Simulation summary

- Ga₃Se₄ (P4̄3m): HSE06 DOS near EF (about ±0.4 eV) 0.319 states/eV per atom
- β-Cr₂N (P3̄1m), In-on-Cr substitution (In_Cr), 1 in 18: vdW-DF-cx DOS near EF (about ±0.4 eV) 1.024 states/eV per atom